DFT results

HSE06 run on monoclinic zirconia, C–Mg defect pair (C_O–Mg_Zr), charge +1, spin 1/2, on the O site with 3 Zr at a mean 2.09 Å, about C1 symmetry, nucleus: O with 4 Zr at 2.14 to 2.33 Å, 2.62 Å from the atom with the most spin (remark: this charge is never the stable one) finished: principal ¹⁷O hyperfine value (smallest in size) = -7.02 MHz, principal ¹⁷O hyperfine value (middle in size) = -7.17 MHz, principal ¹⁷O hyperfine value (largest in size) = -13.0 MHz, core-polarization part of the isotropic ¹⁷O hyperfine coupling = 1.11 MHz
HSE06 run on monoclinic hafnium oxide (space group P21/c, No. 14), Sc–Ta defect pair (Sc_Hf–Ta_Hf), charge +1, spin 1/2, about C1 symmetry, nucleus: O with 2 Hf at 2.03 to 2.11 Å and 1 Sc at 2.05 Å, 2.77 Å from the atom with the most spin finished: principal ¹⁷O hyperfine value (smallest in size) = -0.04 MHz, principal ¹⁷O hyperfine value (middle in size) = -0.22 MHz, principal ¹⁷O hyperfine value (largest in size) = -18.8 MHz, core-polarization part of the isotropic ¹⁷O hyperfine coupling = 5.12 MHz
HSE06 run on alpha-alumina (space group R-3c, No. 167), Si–Zr defect pair (Si_Al–Zr_Al), charge +1, spin 1/2, about C1 symmetry, nucleus: O with 3 Al at 1.84 to 1.93 Å and 1 Zr at 2.09 Å, 2.09 Å from the atom with the most spin (remark: this charge is never the stable one) finished: principal ¹⁷O hyperfine value (smallest in size) = 3.10 MHz, principal ¹⁷O hyperfine value (middle in size) = 3.44 MHz, principal ¹⁷O hyperfine value (largest in size) = -10.9 MHz, core-polarization part of the isotropic ¹⁷O hyperfine coupling = 2.33 MHz
HSE06 run on low quartz (silica), Si-site Re (Re_Si), charge +1, spin 1, about C2 symmetry, nucleus: O with 2 Si at 1.60 to 1.62 Å, 3.52 Å from the atom with the most spin, mean of 2 alike finished: principal ¹⁷O hyperfine value (smallest in size) = -0.09 MHz, principal ¹⁷O hyperfine value (middle in size) = -0.15 MHz, principal ¹⁷O hyperfine value (largest in size) = -0.96 MHz, core-polarization part of the isotropic ¹⁷O hyperfine coupling = 0.09 MHz